Computed values

According to r2SCAN+rVV10, AgPdSbTe3 [Pnma] has a ΔH_f of -0.17 eV/atom.
According to DFT (r2SCAN), Rb2F3 [Cmc21] has a width of the fully spin-polarized energy window below the VBM of 0.23 eV and an opposite-spin conduction band edge above the CBM of 5.51 eV.
At the DFT (r2SCAN) level, Pd2AuZn9 [P4/mmm] shows an electronic DOS at the Fermi energy of 0.28 per eV per atom.
At the r2SCAN+rVV10 level, La2IrS [R-3m] shows an imaginary dielectric function ε_2 (interband only) at 3 eV of 9.0 and an imaginary dielectric function ε_2 (interband only) at 5 eV of 9.3.
According to r2SCAN shifted to the HSE06 gap, AgAl11O17 [Cmcm] has a zero-frequency electronic refractive index of 1.65, a clamped-ion dielectric permittivity ε(∞) of 2.73, a refractive index at 589 nm of 1.67, an optical anisotropy Δn in the long-wavelength limit of 0.014, a birefringence value (Δn) at λ = 589 nm of 0.017 and an Abbe's number of 68.
At the r2SCAN+U level, NiPaIrO6 [P42nm] shows an in-plane (ab) electron effective mass of 4.2 m0.
According to r2SCAN+rVV10, Ag3NbTe4 [P-43m] has an electron DOS mass m_de of 2.4 m0, a CB effective density of states at 300 K of 9.3e+19 cm^-3, an energy separation between the two lowest conduction bands of 0.28 eV, an effective mass (holes) of 0.58 m0, a hole DOS mass m_dh of 1.4 m0 and a N_V (300 K) of 4.1e+19 cm^-3.
At the r2SCAN+rVV10 level, Li2ZrCl6 [P-31c] shows a V/N of 22.3 Å3/atom.
At the r2SCAN+rVV10 level, C7H2F4N2O [P21/c] shows a hole effective mass along a of 2.4 m0 and a hole mass along the b-axis of 30 m0.
At the DFT (r2SCAN) level, SrNi6Ga12 [R-3m] shows a R at λ = 450 nm of 58 %, a R at λ = 550 nm of 58 %, a R at λ = 633 nm of 62 % and a R at λ = 650 nm of 63 %.
At the r2SCAN+rVV10 level, ScCr2Te4 [C2/m] shows an absolute value of the spin moment μ_S at the Sc site (SOC included) of 0.18 μ_B, an absolute value of the spin moment μ_S at the Cr site (SOC included) of 3.43 μ_B, an absolute value of the spin moment μ_S at the Te site (SOC included) of 0.13 μ_B and a net spin magnetic moment including spin–orbit interaction of 7.02 μB per formula unit.
At the DFT (r2SCAN) level, Sc3Mg3CuGe2 [P-62m] shows a germanium 4p occupation number per atom of 3.8 and a germanium 4p band centre (filled states only, Fermi level at zero) of -2.76 eV.
According to DFT (r2SCAN), La2ZrTiIr2 [Ibam] has a titanium 3d occupation number per atom of 2.8, a titanium 3d band centre (filled states only, Fermi level at zero) of -2.12 eV, an iridium 5d occupation number per atom of 8.0 and an iridium 5d band centre (filled states only, Fermi level at zero) of -2.99 eV.
According to r2SCAN+rVV10, C16H17BrO4 [P21] has an E(VB) − E(VB−1) of 0.00 eV.
At the DFT (r2SCAN) level, Mn3B [Cmcm] shows a net magnetic moment μ of 0.00 μ_B/atom.
According to r2SCAN+rVV10, Ba4As2O [I4mm] has a ΔH_f of -1.81 eV/atom.
According to DFT (r2SCAN), Mg2IrB6 [Pbam] has a plasma frequency of 1.10 eV, a r.m.s. Fermi speed of 3.45 ×10⁵ m/s, a bulk resistivity × electron mean free path of 148 ×10⁻¹⁶ Ω m², a lowest Drude plasma frequency of 0.92 eV, a plasma frequency along the direction where it is highest of 1.21 eV and a ρλ product along the best axis of 125 ×10⁻¹⁶ Ω m².
At the r2SCAN+rVV10 level, Cd4SeS3 [R3m] shows a K/G of 3.87, a v_l of 4.02 km/s, a shear-wave speed c_s of 1.76 km/s, an average sound velocity of 1.99 km/s, a characteristic Debye temperature Θ of 201 K and a κ_L,min of 0.48 W m⁻¹ K⁻¹.
At the r2SCAN+rVV10 level, Pd5BiSe2 [I4/mmm] shows a colour parameter L* of 79, a colour parameter a* of -3, a colour coordinate b* of -2 and a chroma C* of 4.
At the DFT (r2SCAN) level, Y3Ni2Ir7 [R-3m] shows a N(E_F) with SOC of 0.86 per eV per atom and a cohesive energy with SOC of 6.19 eV/atom.
According to DFT (r2SCAN), MoMnGaC [P-6m2] has an EFG V_zz (Mo) of 2.61 ×10²¹ V/m², an asymmetry parameter η of the Mo EFG tensor of 0.00, a size of the Mo NMR quadrupolar coupling C_Q of 1.39 MHz, a highest-frequency Mo NQR line of 0.416 MHz, an EFG V_zz (Mn) of -1.53 ×10²¹ V/m² and an asymmetry parameter η of the Mn EFG tensor of 0.00.
At the r2SCAN+rVV10 level, Ca4LaY3Se8 [R-3m] shows a worst-axis ρ_0λ of 28.6 ×10⁻¹⁶ Ω m².
According to r2SCAN+rVV10, NaHg2Cl5 [P1] has a distance to the convex hull of 60 meV/atom, an atomisation energy per atom of 2.26 eV/atom, a mass per unit volume of 4.51 g cm⁻³ and a formation energy with SOC of -1.106 eV/atom.
According to DFT (r2SCAN), LaYCo2 [Pmc21] has a cobalt 3d occupation number per atom of 7.8 and a cobalt 3d band centre (filled states only, Fermi level at zero) of -2.22 eV.
At the DFT (r2SCAN) level, Ir-193 Mossbauer data on La2Ir4Ge3P [P-4m2] shows an average isomer shift relative to Ir metal of 0.03 mm/s.
According to DFT (r2SCAN), NaLi3(NH2)4 [I-4] has a bandgap (r2SCAN, SOC not included) of 3.21 eV.
At the r2SCAN+U level, NiInGaO4 [Imma] shows a dE_g/dP of 25.5 meV/GPa, a calculated dE_g/d ln V of -4.83 eV, a calculated hydrostatic deformation potential of the lowest direct gap (dE/d ln V) of -4.83 eV, a slope of ln(magnetic moment) vs. ln(volume) of 0.02 and a B of 189 GPa.
According to r2SCAN+U, TlCeCu2F8 [I422] has a calculated electronic band gap of 0.13 eV.
According to r2SCAN + SOC, InICl2 [P-1] has a magnitude of the valence-band spin splitting of 0.00 meV, a spin-splitting parameter α of the valence band of 0.00 eV Å, a conduction-band spin splitting of 0.00 meV and a coefficient α of the linear-in-k spin splitting in the conduction band of 0.00 eV Å.
At the r2SCAN shifted to the HSE06 gap level, YBi2O4F [P4/mmm] shows a refractive index perpendicular to the c axis at 589 nm of 2.22 and a refractive index along the c axis at 589 nm of 2.29.
At the DFT (r2SCAN) level, LaIrPt [Imma] shows a ΔH_f of -0.94 eV/atom.
According to DFT (r2SCAN), FrKH4 [P1] has an E(VB) − E(VB−1) of 0.18 eV.